At the r2SCAN+rVV10 level, the (001) surface of Ga7AlSb4As4 (Pm) shows a γ_surf of 0.71 J/m^2.

According to DFT-r2SCAN, the (221) surface of Gd3ScO6 (Cmc21) has a γ_surf of 1.14 J/m^2.

At the DFT-r2SCAN level, RbCu2SiS2F3 (113) (P-4, No. 81) shows a γ_surf of 0.24 J/m^2.

At the DFT-r2SCAN level, the (10-11) surface of CaY4ReIr2AlH24 (P3m1) shows a γ_surf of 0.69 J/m^2.

According to DFT-r2SCAN, LaRu2As2 (001) (I4/mmm, No. 139) has a γ_surf of 0.83 J/m^2.

According to DFT-r2SCAN, Ti7Fe17Si8 (100) (Fm-3m, No. 225) has a γ_surf of 2.55 J/m^2.

At the DFT-r2SCAN level, LiMg2InSb4 (001) (Pc, No. 7) shows a γ_surf of 0.39 J/m^2.

According to DFT-r2SCAN, BaSrV2O6 (11-22) (P63/mmc, No. 194) has a γ_surf of 0.86 J/m^2.

At the DFT-r2SCAN level, Hf3Ag (100) (Pm-3m, No. 221) shows a γ_surf of 1.82 J/m^2.

At the r2SCAN+U level, CuTaO3 (110) (C2/m, No. 12) shows a γ_surf of 0.76 J/m^2.

According to DFT-r2SCAN, the (100) surface of Li8Al16Nb5V3N32 (P1) (remark: may be polar) has a γ_surf of 1.92 J/m^2.

According to r2SCAN+rVV10, AgCdInS3 (001) (Cm, No. 8) has a γ_surf of 0.58 J/m^2.

According to DFT-r2SCAN, the (210) surface of Ba6PbO8 (Fm-3m) has a γ_surf of 0.61 J/m^2.

According to DFT-PBEsol, Sc3SnN (111) (Pm-3m, No. 221) has a γ_surf of 1.65 J/m^2.

According to DFT-r2SCAN, Ga2Se5 (110) (I4/m, No. 87) has a γ_surf of 0.17 J/m^2.

At the DFT-r2SCAN level, Zn2SiS2 (10-2) (Cm, No. 8) (remark: may be polar) shows a γ_surf of 1.02 J/m^2.

At the DFT-r2SCAN level, the (10-10) surface of Y3NiRh2 (P-3m1) (no spin) shows a γ_surf of 1.32 J/m^2.

At the DFT-r2SCAN level, CdZnGe2AsP3 (001) (P1, No. 1) shows a γ_surf of 0.72 J/m^2.

According to r2SCAN+rVV10, the (10-12) surface of CaMgTe2 (P-3m1) has a γ_surf of 0.60 J/m^2.

According to r2SCAN+rVV10, the (011) surface plane of nitrosyl tetrafluoroborate ((NO)(BF4)) (P212121, No. 19) has a γ_surf of 0.28 J/m^2.

At the DFT-r2SCAN level, the (101) surface plane of LTB (Li2B4O7) (I41cd, No. 110) shows a γ_surf of 0.90 J/m^2.

According to DFT-r2SCAN, Hf2AlN MAX phase (10-10) has a γ_surf of 1.74 J/m^2.

According to DFT-r2SCAN, Sr2Al3 (110) (Fdd2, No. 43) has a γ_surf of 0.72 J/m^2.

According to r2SCAN+rVV10, PbSb2Te4 (0001) (R-3m, No. 166) has a γ_surf of 0.16 J/m^2.